Relaxed structures from a DFT study of interstitial Na at the threading edge (a-type) dislocation in ZnO (P63mc)

They can include metastable forms and reference structures, such as a clean host or a free molecule. Learned potentials proposed many of the starting structures, and made any amorphous part.

The defect in the dipole's cell (NaO340Zn340), relaxed in r2SCAN:
681
Lattice="27.3351 0 0 1.646 28.0585 -0.0001 0 0 10.4225" pbc="T T T"
Zn 19.783 11.302 0.004
Zn 22.89 11.268 0.002
Zn 21.337 14.1 0.013
Zn 18.295 14.278 0.002
Zn 22.869 16.904 0.044
Zn 19.852 17.037 0.039
Zn 16.888 17.375 0.002
Zn 18.569 20.203 0.049
Zn 15.54 20.379 0.001
Zn 22.945 25.489 0.035
Zn 19.524 25.569 0.026
Zn 26.394 25.645 0.001
Zn 21.149 22.726 0.057
Zn 21.425 19.734 0.165
O 3.38 8.827 1.948
O 11.998 8.891 1.947
O 6.228 9.223 1.935
O 9.164 9.267 1.928
O 1.653 11.629 1.949
O 4.599 11.952 1.941
O 10.777 12.001 1.941
O 7.679 12.114 1.944
O 27.402 14.429 1.948
O 3.045 14.724 1.949
O 25.845 17.199 1.937
O 24.257 19.933 1.884
O 25.131 22.944 1.878
O 28.401 23.132 1.931
O 19.613 0.17 1.989
O 22.975 0.166 1.989
O 16.194 0.314 1.979
O 26.423 0.32 1.977
O 2.545 0.512 1.974
O 12.768 0.509 1.978
O 5.973 0.673 1.979
O 9.358 0.673 1.981
O 17.938 2.933 1.979
O 21.3 2.883 1.977
O 24.669 2.917 1.976
O 0.763 3.058 1.973
O 14.534 3.082 1.975
O 4.221 3.268 1.977
O 11.1 3.299 1.979
O 7.667 3.474 1.992
O 19.648 5.642 1.972
O 22.97 5.627 1.97
O 16.316 5.732 1.97
O 26.313 5.691 1.968
O 2.375 5.851 1.966
O 12.937 5.905 1.968
O 5.835 6.151 1.979
O 9.483 6.209 1.982
O 21.325 8.435 1.966
O 18.153 8.508 1.965
O 24.508 8.462 1.962
O 27.658 8.594 1.956
O 15.029 8.668 1.96
O 19.788 11.316 1.967
O 22.886 11.278 1.964
O 25.969 11.387 1.956
O 16.731 11.485 1.962
O 13.725 11.716 1.955
O 21.34 14.122 1.967
O 24.399 14.168 1.954
O 18.309 14.295 1.965
O 15.319 14.55 1.961
O 12.326 14.781 1.953
O 6.113 14.9 1.951
O 9.245 14.917 1.952
O 22.866 16.936 1.986
O 19.859 17.075 1.99
O 16.896 17.386 1.971
O 1.484 17.517 1.953
O 13.882 17.583 1.961
O 4.549 17.689 1.954
O 10.805 17.717 1.958
O 7.675 17.755 1.956
O 21.428 19.88 2.017
O 18.555 20.223 2.013
O 27.171 20.312 1.967
O 15.527 20.377 1.966
O 2.921 20.462 1.952
O 6.075 20.543 1.957
O 12.42 20.497 1.962
O 9.257 20.555 1.96
O 20.79 22.855 1.956
O 17.491 23.053 1.959
O 4.346 23.244 1.957
O 14.225 23.191 1.966
O 7.643 23.3 1.963
O 10.937 23.282 1.965
O 22.934 25.435 2.037
O 19.478 25.613 2.013
O 26.417 25.647 1.99
O 2.536 25.844 1.97
O 16.055 25.802 1.98
O 5.938 25.981 1.97
O 9.306 26.02 1.973
O 12.668 25.958 1.975
Zn 19.086 22.073 2.493
Zn 19.609 2.058 2.599
Zn 22.99 2.055 2.597
Zn 16.199 2.196 2.595
Zn 26.417 2.201 2.595
Zn 2.538 2.392 2.593
Zn 12.768 2.394 2.594
Zn 5.987 2.564 2.594
Zn 9.347 2.565 2.595
Zn 17.962 4.809 2.597
Zn 21.305 4.756 2.598
Zn 24.655 4.793 2.595
Zn 0.71 4.93 2.592
Zn 14.588 4.955 2.593
Zn 4.158 5.137 2.594
Zn 11.156 5.171 2.596
Zn 7.666 5.376 2.598
Zn 19.717 7.503 2.603
Zn 22.925 7.49 2.602
Zn 26.124 7.548 2.598
Zn 16.54 7.585 2.601
Zn 1.934 7.674 2.594
Zn 13.43 7.72 2.595
Zn 4.963 7.867 2.592
Zn 10.428 7.91 2.591
Zn 21.326 10.286 2.608
Zn 24.465 10.313 2.603
Zn 18.202 10.358 2.607
Zn 27.565 10.443 2.596
Zn 15.142 10.518 2.599
Zn 3.249 10.673 2.586
Zn 12.139 10.736 2.587
Zn 6.186 11.051 2.601
Zn 9.198 11.089 2.599
Zn 22.889 13.117 2.608
Zn 19.767 13.155 2.611
Zn 25.993 13.228 2.596
Zn 16.72 13.331 2.602
Zn 1.666 13.477 2.587
Zn 13.73 13.567 2.593
Zn 4.64 13.79 2.595
Zn 10.74 13.836 2.598
Zn 7.685 13.946 2.603
Zn 21.317 15.943 2.627
Zn 24.459 15.993 2.602
Zn 18.259 16.13 2.61
Zn 27.448 16.269 2.59
Zn 15.305 16.402 2.6
Zn 3.082 16.569 2.595
Zn 12.295 16.625 2.6
Zn 6.133 16.744 2.6
Zn 9.228 16.761 2.602
Zn 22.866 18.752 2.617
Zn 19.876 18.908 2.621
Zn 25.847 19.017 2.588
Zn 16.966 19.237 2.619
Zn 1.445 19.368 2.593
Zn 13.93 19.435 2.6
Zn 4.523 19.542 2.594
Zn 7.669 19.609 2.596
Zn 10.82 19.57 2.598
Zn 15.823 22.221 2.588
Zn 26.867 22.163 2.586
Zn 2.734 22.316 2.585
Zn 6.006 22.405 2.588
Zn 9.284 22.417 2.591
Zn 12.558 22.355 2.591
Zn 21.154 24.651 2.587
Zn 24.738 24.759 2.603
Zn 17.715 24.911 2.593
Zn 28.197 24.987 2.586
Zn 4.27 25.113 2.585
Zn 14.321 25.061 2.59
Zn 7.631 25.17 2.59
Zn 10.971 25.152 2.592
Zn 22.937 27.358 2.607
Zn 19.513 27.499 2.593
Zn 26.385 27.529 2.599
Zn 2.509 27.719 2.592
Zn 16.079 27.683 2.594
Zn 12.67 27.84 2.593
Zn 5.941 27.861 2.591
Zn 9.311 27.898 2.595
Zn 7.71 8.373 2.768
Zn 24.186 21.596 2.769
Na 21.549 21.478 3.481
O 4.958 7.868 4.547
O 10.448 7.907 4.545
O 6.211 10.998 4.548
O 9.181 11.042 4.545
O 23.55 21.7 4.534
O 19.609 2.076 4.588
O 22.991 2.073 4.586
O 16.2 2.214 4.584
O 26.414 2.218 4.581
O 2.534 2.409 4.582
O 12.77 2.404 4.585
O 5.98 2.563 4.588
O 9.351 2.561 4.589
O 17.964 4.824 4.578
O 21.306 4.772 4.578
O 24.653 4.811 4.576
O 0.706 4.949 4.574
O 14.591 4.97 4.576
O 4.157 5.153 4.58
O 11.152 5.185 4.584
O 7.659 5.333 4.599
O 19.72 7.512 4.57
O 22.923 7.5 4.569
O 16.546 7.59 4.566
O 26.12 7.557 4.563
O 1.931 7.68 4.555
O 13.439 7.721 4.557
O 7.725 8.06 4.604
O 21.326 10.291 4.571
O 24.467 10.316 4.566
O 18.2 10.358 4.57
O 27.57 10.441 4.559
O 15.138 10.512 4.564
O 3.257 10.674 4.551
O 12.135 10.737 4.553
O 22.89 13.12 4.569
O 19.762 13.154 4.573
O 26.003 13.226 4.559
O 16.71 13.324 4.568
O 1.674 13.476 4.555
O 13.72 13.56 4.561
O 4.657 13.768 4.554
O 10.726 13.817 4.556
O 7.686 13.922 4.555
O 21.314 15.944 4.583
O 24.467 15.992 4.56
O 18.252 16.121 4.573
O 27.437 16.281 4.557
O 15.305 16.397 4.57
O 3.086 16.558 4.559
O 12.289 16.615 4.565
O 6.136 16.732 4.561
O 9.224 16.749 4.562
O 22.856 18.744 4.574
O 19.904 18.9 4.588
O 25.754 19.069 4.551
O 17.014 19.237 4.59
O 1.408 19.361 4.562
O 13.95 19.427 4.573
O 4.509 19.536 4.564
O 7.665 19.604 4.567
O 10.825 19.564 4.569
O 19.261 22.008 4.591
O 26.687 22.134 4.576
O 15.877 22.213 4.588
O 2.679 22.312 4.575
O 5.99 22.405 4.572
O 9.285 22.418 4.574
O 12.576 22.352 4.578
O 21.161 24.675 4.624
O 24.714 24.738 4.604
O 17.737 24.88 4.6
O 28.176 24.969 4.581
O 4.258 25.116 4.576
O 14.334 25.059 4.583
O 7.627 25.175 4.577
O 10.975 25.155 4.579
O 22.936 27.37 4.603
O 19.515 27.522 4.592
O 26.378 27.533 4.591
O 2.5 27.728 4.582
O 16.086 27.683 4.589
O 12.676 27.844 4.584
O 5.935 27.869 4.581
O 9.31 27.904 4.583
Zn 9.428 6.253 5.144
Zn 19.617 0.202 5.213
Zn 22.98 0.193 5.206
Zn 16.186 0.345 5.21
Zn 26.42 0.341 5.202
Zn 2.542 0.531 5.198
Zn 12.767 0.525 5.201
Zn 5.971 0.68 5.198
Zn 9.359 0.679 5.199
Zn 21.302 2.903 5.204
Zn 24.671 2.939 5.198
Zn 17.935 2.954 5.2
Zn 0.764 3.08 5.194
Zn 14.528 3.104 5.197
Zn 4.224 3.287 5.192
Zn 11.094 3.318 5.192
Zn 7.668 3.454 5.195
Zn 19.646 5.649 5.197
Zn 22.972 5.635 5.197
Zn 16.308 5.737 5.188
Zn 26.319 5.699 5.187
Zn 2.391 5.858 5.172
Zn 12.914 5.911 5.17
Zn 5.872 6.177 5.151
Zn 21.325 8.431 5.206
Zn 18.153 8.499 5.204
Zn 24.509 8.457 5.202
Zn 27.659 8.584 5.196
Zn 15.032 8.654 5.199
Zn 3.376 8.82 5.191
Zn 12.013 8.885 5.192
Zn 6.253 9.176 5.205
Zn 9.161 9.227 5.199
Zn 19.783 11.301 5.214
Zn 22.89 11.267 5.213
Zn 25.98 11.376 5.205
Zn 16.721 11.47 5.208
Zn 1.66 11.621 5.195
Zn 13.721 11.704 5.198
Zn 4.616 11.928 5.193
Zn 10.765 11.98 5.196
Zn 7.681 12.096 5.204
Zn 21.336 14.096 5.227
Zn 24.417 14.149 5.215
Zn 18.291 14.27 5.219
Zn 27.416 14.427 5.198
Zn 15.302 14.537 5.203
Zn 3.063 14.709 5.196
Zn 12.311 14.766 5.203
Zn 6.12 14.89 5.203
Zn 9.24 14.907 5.205
Zn 22.891 16.887 5.209
Zn 19.826 17.025 5.228
Zn 25.851 17.226 5.21
Zn 16.877 17.377 5.218
Zn 1.496 17.508 5.203
Zn 13.869 17.573 5.212
Zn 4.554 17.685 5.206
Zn 10.798 17.712 5.209
Zn 7.674 17.753 5.207
Zn 18.584 20.214 5.234
Zn 27.147 20.304 5.193
Zn 15.536 20.37 5.221
Zn 2.906 20.459 5.207
Zn 6.068 20.545 5.206
Zn 12.424 20.496 5.211
Zn 9.256 20.558 5.208
Zn 17.558 23.019 5.223
Zn 28.314 23.11 5.221
Zn 4.318 23.249 5.203
Zn 14.248 23.195 5.211
Zn 7.635 23.308 5.202
Zn 10.943 23.289 5.205
Zn 22.94 25.475 5.213
Zn 19.466 25.676 5.208
Zn 26.404 25.655 5.204
Zn 16.062 25.808 5.208
Zn 2.522 25.852 5.2
Zn 5.932 25.992 5.198
Zn 9.305 26.03 5.2
Zn 12.672 25.968 5.201
Zn 24.206 20 5.296
Zn 24.927 22.901 5.31
Zn 20.588 23.09 5.544
Zn 21.414 19.437 5.586
O 6.227 9.224 7.146
O 9.164 9.267 7.139
O 19.606 0.165 7.203
O 22.981 0.171 7.198
O 16.211 0.285 7.199
O 26.413 0.304 7.191
O 2.536 0.498 7.187
O 12.78 0.492 7.192
O 5.971 0.666 7.192
O 9.361 0.665 7.193
O 17.935 2.93 7.189
O 21.298 2.88 7.191
O 24.671 2.918 7.187
O 0.76 3.052 7.185
O 14.54 3.071 7.189
O 4.218 3.263 7.189
O 11.104 3.291 7.192
O 7.668 3.47 7.205
O 19.647 5.641 7.184
O 22.97 5.627 7.183
O 16.315 5.731 7.182
O 26.314 5.692 7.179
O 2.374 5.85 7.178
O 12.94 5.901 7.181
O 5.833 6.149 7.191
O 9.485 6.205 7.194
O 21.325 8.438 7.178
O 18.153 8.51 7.177
O 24.508 8.465 7.174
O 27.657 8.598 7.169
O 15.03 8.67 7.173
O 3.379 8.829 7.16
O 11.999 8.89 7.16
O 19.789 11.321 7.178
O 22.885 11.284 7.175
O 25.967 11.397 7.169
O 16.734 11.493 7.175
O 1.649 11.639 7.162
O 13.726 11.717 7.166
O 4.597 11.954 7.152
O 10.778 12.002 7.153
O 7.679 12.116 7.156
O 21.34 14.134 7.181
O 24.393 14.186 7.169
O 18.32 14.313 7.181
O 27.39 14.452 7.164
O 15.322 14.554 7.172
O 3.04 14.729 7.16
O 12.328 14.784 7.166
O 6.111 14.902 7.163
O 9.245 14.919 7.165
O 22.851 16.964 7.157
O 19.886 17.127 7.184
O 25.81 17.257 7.171
O 16.91 17.388 7.184
O 1.47 17.525 7.167
O 13.892 17.588 7.176
O 4.541 17.692 7.168
O 10.809 17.72 7.171
O 7.673 17.757 7.17
O 24.148 20.081 7.229
O 18.609 20.207 7.191
O 27.12 20.308 7.152
O 15.56 20.379 7.182
O 2.889 20.456 7.169
O 6.063 20.541 7.171
O 12.436 20.496 7.175
O 9.258 20.554 7.173
O 17.672 22.977 7.204
O 28.252 23.071 7.195
O 4.298 23.226 7.179
O 14.281 23.174 7.188
O 7.632 23.292 7.179
O 10.951 23.274 7.182
O 19.539 25.545 7.2
O 22.933 25.475 7.209
O 26.379 25.61 7.194
O 2.507 25.814 7.184
O 16.092 25.765 7.194
O 12.682 25.945 7.188
O 5.928 25.968 7.183
O 9.307 26.012 7.185
O 21.468 20.006 7.341
O 21.123 22.763 7.334
O 24.773 22.832 7.27
Zn 19.604 2.054 7.811
Zn 22.994 2.058 7.81
Zn 16.205 2.177 7.809
Zn 26.414 2.189 7.806
Zn 2.535 2.383 7.804
Zn 12.772 2.381 7.806
Zn 5.986 2.559 7.805
Zn 9.348 2.559 7.806
Zn 17.96 4.806 7.808
Zn 21.305 4.755 7.809
Zn 24.656 4.793 7.807
Zn 0.709 4.926 7.804
Zn 14.59 4.947 7.805
Zn 4.156 5.134 7.806
Zn 11.159 5.166 7.807
Zn 7.666 5.373 7.809
Zn 19.717 7.504 7.815
Zn 22.925 7.49 7.813
Zn 26.124 7.549 7.81
Zn 16.54 7.585 7.812
Zn 1.932 7.675 7.805
Zn 13.431 7.719 7.806
Zn 4.962 7.867 7.803
Zn 10.427 7.908 7.802
Zn 21.326 10.289 7.819
Zn 24.464 10.317 7.815
Zn 18.204 10.361 7.818
Zn 27.562 10.449 7.807
Zn 15.146 10.522 7.81
Zn 3.245 10.677 7.797
Zn 12.14 10.736 7.798
Zn 6.184 11.052 7.812
Zn 9.199 11.09 7.81
Zn 22.888 13.123 7.821
Zn 19.77 13.16 7.824
Zn 25.987 13.24 7.808
Zn 16.729 13.342 7.813
Zn 1.654 13.49 7.798
Zn 13.734 13.57 7.804
Zn 4.635 13.793 7.806
Zn 10.742 13.839 7.809
Zn 7.684 13.948 7.814
Zn 21.321 15.958 7.833
Zn 24.437 16.015 7.812
Zn 18.292 16.154 7.823
Zn 27.415 16.301 7.802
Zn 15.318 16.406 7.813
Zn 3.067 16.577 7.806
Zn 12.302 16.631 7.811
Zn 6.128 16.748 7.811
Zn 9.229 16.765 7.813
Zn 25.746 19.105 7.813
Zn 17.007 19.243 7.822
Zn 1.389 19.382 7.804
Zn 13.954 19.443 7.813
Zn 4.501 19.548 7.805
Zn 7.663 19.613 7.808
Zn 10.829 19.576 7.809
Zn 22.993 21.704 7.784
Zn 26.584 22.111 7.777
Zn 15.915 22.221 7.795
Zn 2.649 22.311 7.787
Zn 5.982 22.405 7.797
Zn 9.286 22.418 7.801
Zn 12.588 22.356 7.801
Zn 24.689 24.729 7.814
Zn 17.757 24.864 7.809
Zn 28.161 24.95 7.798
Zn 14.339 25.05 7.806
Zn 4.255 25.101 7.798
Zn 10.977 25.147 7.804
Zn 7.627 25.165 7.802
Zn 22.943 27.375 7.818
Zn 19.526 27.452 7.818
Zn 26.375 27.5 7.809
Zn 2.499 27.697 7.802
Zn 16.09 27.655 7.808
Zn 12.676 27.83 7.805
Zn 5.937 27.851 7.802
Zn 9.311 27.892 7.806
Zn 22.886 18.741 7.879
Zn 19.909 18.939 7.904
Zn 19.302 21.941 7.875
Zn 21.237 24.688 7.893
Zn 7.709 8.376 7.981
O 19.604 2.066 9.799
O 22.992 2.074 9.798
O 16.206 2.192 9.796
O 26.413 2.216 9.792
O 2.534 2.407 9.792
O 12.773 2.399 9.795
O 5.98 2.562 9.798
O 9.352 2.56 9.799
O 17.963 4.819 9.789
O 21.304 4.768 9.789
O 24.653 4.811 9.787
O 0.706 4.948 9.785
O 14.594 4.962 9.788
O 4.157 5.153 9.791
O 11.154 5.182 9.794
O 7.66 5.333 9.809
O 19.72 7.51 9.781
O 22.923 7.499 9.78
O 16.547 7.588 9.777
O 26.12 7.557 9.774
O 1.93 7.681 9.766
O 13.441 7.718 9.768
O 4.957 7.869 9.758
O 10.448 7.905 9.756
O 7.724 8.061 9.816
O 21.326 10.29 9.782
O 24.467 10.317 9.777
O 18.2 10.358 9.78
O 27.568 10.444 9.77
O 15.14 10.513 9.775
O 3.254 10.676 9.762
O 12.135 10.736 9.764
O 6.209 10.998 9.759
O 9.181 11.042 9.756
O 22.89 13.12 9.781
O 19.763 13.153 9.784
O 25.997 13.233 9.769
O 16.714 13.327 9.778
O 1.666 13.483 9.765
O 13.721 13.56 9.773
O 4.653 13.77 9.765
O 10.726 13.818 9.767
O 7.685 13.923 9.766
O 21.319 15.944 9.787
O 24.438 16.007 9.768
O 18.273 16.13 9.784
O 27.412 16.297 9.767
O 15.31 16.395 9.782
O 3.075 16.561 9.771
O 12.292 16.616 9.776
O 6.131 16.733 9.772
O 9.224 16.75 9.774
O 22.843 18.728 9.802
O 19.887 18.892 9.834
O 25.706 19.114 9.775
O 17.009 19.233 9.794
O 1.381 19.368 9.777
O 13.951 19.43 9.784
O 4.499 19.537 9.776
O 7.662 19.605 9.777
O 10.825 19.565 9.779
O 23.083 21.8 9.84
O 26.62 22.116 9.776
O 15.901 22.216 9.788
O 2.662 22.31 9.775
O 5.984 22.405 9.78
O 9.285 22.418 9.783
O 12.583 22.354 9.786
O 24.696 24.754 9.817
O 17.757 24.878 9.802
O 28.164 24.972 9.79
O 4.254 25.115 9.786
O 14.341 25.059 9.794
O 7.627 25.175 9.787
O 10.977 25.156 9.789
O 22.939 27.374 9.818
O 19.527 27.454 9.81
O 26.376 27.526 9.8
O 2.499 27.724 9.791
O 16.091 27.674 9.797
O 12.678 27.842 9.794
O 5.935 27.867 9.791
O 9.311 27.904 9.793
O 19.294 21.962 9.854
O 21.222 24.633 9.87
Zn 24.817 22.859 10.319
Zn 19.605 0.187 10.42
Zn 22.983 0.194 10.418
Zn 16.207 0.311 10.411
Zn 26.418 0.337 10.409
Zn 2.54 0.528 10.407
Zn 12.774 0.519 10.41
Zn 5.971 0.679 10.408
Zn 9.361 0.677 10.409
Zn 17.933 2.949 10.412
Zn 21.297 2.898 10.413
Zn 24.672 2.939 10.409
Zn 0.764 3.078 10.404
Zn 14.535 3.092 10.405
Zn 4.223 3.287 10.401
Zn 11.097 3.315 10.401
Zn 7.668 3.453 10.405
Zn 19.645 5.646 10.408
Zn 22.97 5.633 10.407
Zn 16.308 5.735 10.399
Zn 26.32 5.699 10.398
Zn 2.391 5.859 10.382
Zn 12.918 5.906 10.38
Zn 5.873 6.178 10.36
Zn 9.43 6.252 10.354
Zn 21.325 8.43 10.416
Zn 18.153 8.499 10.415
Zn 24.509 8.457 10.412
Zn 27.658 8.587 10.406
Zn 15.033 8.654 10.409
Zn 3.374 8.822 10.401
Zn 12.014 8.882 10.402
Zn 6.251 9.177 10.416
Zn 9.161 9.226 10.411
Zn 25.977 11.382 10.415
Zn 16.723 11.472 10.417
Zn 1.657 11.627 10.403
Zn 13.721 11.703 10.409
Zn 4.615 11.929 10.404
Zn 10.766 11.98 10.406
Zn 7.681 12.096 10.414
Zn 24.411 14.163 10.421
Zn 27.408 14.441 10.404
Zn 15.303 14.536 10.415
Zn 3.059 14.711 10.407
Zn 12.312 14.767 10.413
Zn 6.118 14.891 10.413
Zn 9.24 14.908 10.415
Zn 25.818 17.256 10.396
Zn 1.482 17.511 10.409
Zn 13.874 17.575 10.419
Zn 4.548 17.685 10.413
Zn 10.799 17.713 10.418
Zn 7.672 17.753 10.416
Zn 24.122 20.107 10.356
Zn 27.12 20.309 10.421
Zn 2.891 20.46 10.409
Zn 6.062 20.546 10.413
Zn 12.426 20.498 10.42
Zn 9.254 20.559 10.416
Zn 17.627 23.01 10.398
Zn 28.273 23.097 10.373
Zn 4.303 23.244 10.402
Zn 14.268 23.189 10.41
Zn 7.632 23.306 10.408
Zn 10.947 23.287 10.41
Zn 2.514 25.846 10.408
Zn 16.081 25.796 10.416
Zn 5.929 25.989 10.408
Zn 9.306 26.028 10.41
Zn 12.677 25.965 10.412
